BHf₃Sn (Cmcm); r2SCAN; electrons per atom (filled shells, B 2p) 2.6; band centre from the Fermi level (filled shells, B 2p) -2.34 eV